Calculated properties

rev-vdW-DF2//r2SCAN+rVV10 gives the reaction [C4H9S]* + MoCl5 → Cl* + [C4H9S]MoCl4* at a full inhibitor layer of butanethiol (bound by BuSH → C4H9S* + ½ H2; 5.9 per nm²) on clean Mo(110) (1.54 nm² cell) (remark: not checked against measurements) a reaction energy from the separated reactants to the adsorbed products of -0.64 eV and a reaction energy including product desorption, relative to the separated reactants of 0.81 eV.

r2SCAN on r2SCAN+rVV10 geometries predicts that the reaction Si-O + HF → Si-F + H-O of one molecule with one Si-O bond in compacted amorphous SiO₂ (at one 1.65 Å bond picked for a low transition state, with the attacked Si bonded to 4 O, and the leaving O to 2 Si at an angle of 123° to the bond) (remark: the same calculation in r2SCAN+rVV10 missed its lab check on reaction energies; the glass is a bond-switching model) has an energy of reaction from the separated gas molecule and glass, negative when energetically favored of -1.07 eV.

optB88-vdW//rev-vdW-DF2 gives the surface step Al(CH₃)₂ClF* + RuF₄* → Ru(CH₃)F₄* + Al(CH₃)ClF* on the aluminum-terminated (100) face of RuAl (remark: this method puts whole depositions too far uphill) a surface reaction energy ΔE, each adsorbate in its own cell of 0.25 eV.

rev-vdW-DF2 gives CCH₂CHC(a) → CCHCHC(a) + H(a) on the Rh(211) facet (remark: not checked against measurements) a surface reaction energy ΔE, each adsorbate in its own cell of -0.33 eV.